{"compound": "triclinic PdAgBaF6", "space_group": "P1, #1", "method": "r2SCAN and HSE06", "largest ω_LO among the polar modes [cm-1]": 573}
{"compound": "triclinic NbRbO3", "system": "hole carriers", "method": "r2SCAN+SOC", "remark": "The holes are so heavy that they may hop rather than move in bands, which the calculation assumes", "thermopower at 300 K for a doping level of 1e+18 cm⁻³ [μV/K]": 694, "thermopower at 300 K for a doping level of 1e+19 cm⁻³ [μV/K]": 496, "thermopower at 300 K for a doping level of 1e+20 cm⁻³ [μV/K]": 297, "thermopower at 300 K for a doping level of 1e+21 cm⁻³ [μV/K]": 91}
{"compound": "zeta-Ti4N3", "method": "r2SCAN", "ħω_p,a [eV]": 3.4, "c-axis plasma frequency [eV]": 4.1}
{"compound": "ScInTe3", "space_group": "Cmc21", "method": "r2SCAN+SOC", "remark": "The undoped crystal's own electrons and holes change the coefficient by 10 μV/K or more up to 10¹⁸ per cm³ at 600 K and up to 10¹⁹ at 900 K, and the second set's often at heavier doping and lower temperature too. Those values hang on the gap, and on giving electrons and holes the same relaxation time. r2SCAN usually makes a gap too narrow. HSE06 gives these bands a gap of 0.86 eV", "n_i at 300 K [per cm³]": 1.3e+15, "n_i at 600 K [per cm³]": 4.7e+17, "n_i at 900 K [per cm³]": 4.6e+18}
{"compound": "rhombohedral Ba3InB3O9", "space_group": "R-3, #148", "system": "hole carriers", "method": "HSE06+SOC", "remark": "The holes are so heavy that they may hop rather than move in bands, which the calculation assumes", "thermopower at 300 K for a doping level of 1e+18 cm⁻³ [μV/K]": 793, "thermopower at 300 K for a doping level of 1e+19 cm⁻³ [μV/K]": 594, "thermopower at 300 K for a doping level of 1e+20 cm⁻³ [μV/K]": 396, "thermopower at 300 K for a doping level of 1e+21 cm⁻³ [μV/K]": 199}
{"compound": "CuIrF6", "space_group": "P-1", "method": "r2SCAN", "remark": "without LO-TO splitting", "top zone-centre optical mode [cm-1]": 583}
{"compound": "hexagonal Ru6MgP4", "space_group": "P-6m2, #187", "method": "r2SCAN", "superconducting gap parameter Δ [meV]": 0.054, "London length λ_L [nm]": 70, "coherence length [nm]": 1100, "γ (with electron-phonon mass enhancement) [mJ/(K² mol of formula units)]": 14, "total density of states at E_F (spin up + spin down) [per eV per atom]": 0.38, "ħΩ_p [eV]": 3.4}
{"compound": "orthorhombic VIn2O5", "space_group": "Pna21, #33", "system": "at 300 K", "method": "r2SCAN+U", "a-axis κ_ph within one 100 nm crystallite [W/m-K]": 3.3, "intragrain lattice thermal conductivity along b for a grain size of 100 nm [W/m-K]": 2.6, "lattice thermal conductivity along the c axis within a single 100 nm grain [W/m-K]": 4.0}